Al2 Ti1 (space group Cmmm) (-3% (100) biaxial strain, out-of-plane dimension fixed) was studied in EAM (force field), where its energy relative to the unstrained structure equals 29.81 meV per atom and its mean in-plane stress σ∥ (positive = tensile) equals -10.40 GPa.
Within DFT (LDA), Ga1 In4 P2 Sb3 (space group R3m) (-2% (0001) biaxial strain) is found to have an energy relative to the unstrained structure of 8.687 meV per atom and a mean in-plane stress σ∥ (positive = tensile) of -2.468 GPa.
Within Tersoff (force field), O1 Zn1 (space group P6_3mc) (+1% (11-20) biaxial strain, out-of-plane dimension fixed) is found to have an energy relative to the unstrained structure of 2.376 meV per atom and a mean in-plane stress σ∥ (positive = tensile) of 3.190 GPa.
perovskite YRuO3 (+0.8% (010) biaxial strain) was studied in MACE-MPA-0 (machine-learned potential), where its energy relative to the unstrained structure equals 1.395 meV per atom and its mean in-plane stress σ∥ (positive = tensile) equals 2.379 GPa.
A15 Ta3Sn (-1% strain applied along the [111] axis) was studied in PET-OMAD-S (machine-learned potential), where its energy relative to the unstrained structure equals 0.567 meV per atom and its uniaxial stress (tension positive) equals -1.077 GPa.
Within MACE-MPA-0 (machine-learned potential), Ir1 Lu1 (space group P6_3/mmc) (-2.4% strain applied along the [0001] axis) (remark: doubtful: it relaxed to a cell whose proportions differ from the given one's by over 8%) is found to have an energy relative to the unstrained structure of 4.807 meV per atom and a uniaxial stress (tension positive) of -2.966 GPa.
Within DFT (PBEsol), Ge2 N2 O1 (space group Cmc2_1) (+1.6% (001) biaxial strain) is found to have an energy relative to the unstrained structure of 4.438 meV per atom and a mean in-plane stress σ∥ (positive = tensile) of 3.242 GPa.
Within DFT (r2SCAN), ordered Sn0.125Ge0.75Si0.125 (space group I-4) (+3% (001) biaxial strain) is found to have an energy relative to the unstrained structure of 16.29 meV per atom and a mean in-plane stress σ∥ (positive = tensile) of 3.463 GPa.
Within DFT (r2SCAN), ordered Ga0.75Al0.25N (space group I-42m) (-4.5% [001] uniaxial strain, lateral dimensions fixed) is found to have an energy relative to the unstrained structure of 21.46 meV per atom and a uniaxial stress (tension positive) of -13.50 GPa.
F1 Rb3 Te1 (space group Pm-3m) (+3% (001) biaxial strain, out-of-plane dimension fixed) was studied in DFT (PBEsol), where its energy relative to the unstrained structure equals 7.699 meV per atom and its mean in-plane stress σ∥ (positive = tensile) equals 1.273 GPa.
Ca1 O1 (+0.8% strain applied along the [110] axis) was studied in r²SCAN+D3(BJ), where its energy relative to the unstrained structure equals 0.540 meV per atom and its uniaxial stress (tension positive) equals 1.587 GPa.
Within MACE-MPA-0 (machine-learned potential), Be1 Te4 Zn3 (space group P-43m) (+1.5% (001) biaxial strain) is found to have an energy relative to the unstrained structure of 2.443 meV per atom and a mean in-plane stress σ∥ (positive = tensile) of 0.926 GPa.
Within N12, B1 Ga2 N2 P1 (space group Imm2) (+2% strain applied along the [001] axis) is found to have an energy relative to the unstrained structure of 3.414 meV per atom and a uniaxial stress (tension positive) of 4.968 GPa.
Within DFT (r2SCAN), Ba2 F6 Zn1 (space group P-3m1) (+1.5% [0001] uniaxial strain, lateral dimensions fixed) is found to have an energy relative to the unstrained structure of 1.214 meV per atom and a uniaxial stress (tension positive) of 1.751 GPa.
Within Tersoff (force field), C1 Si1 (space group P4_2/mnm) (-2% strain applied along the [100] axis) is found to have an energy relative to the unstrained structure of 4.547 meV per atom and a uniaxial stress (tension positive) of -6.889 GPa.
Mg1 Te1 (space group F-43m) (+2% [001] uniaxial strain, lateral dimensions fixed) was studied in LAK, where its energy relative to the unstrained structure equals 2.120 meV per atom and its uniaxial stress (tension positive) equals 0.979 GPa.